r²SCAN+rVV10 gives a free-standing (110) film of 4 cation layers cut from rutile (P42/mnm) GeO2 (2×1 cell, with 2 H2O taken up on each face per 36 Å² cell) (remark: not checked against measurements) an energy with respect to bulk rutile (P42/mnm) and gas-phase H2O at 0 K of -12.8 meV per cation.
r²SCAN on r²SCAN+rVV10 geometries predicts that a free-standing TiO2(101) thin film (rutile, P42/mnm, 6 cation layers) (2×1 surface unit cell, area 50 Å², H2O adsorbed on both sides, 5 on each) (remark: not checked against measurements; these methods wrongly put other TiO2 phases below rutile) has an energy with respect to bulk rutile (P42/mnm) and gas-phase H2O at 0 K of -138.0 meV per cation.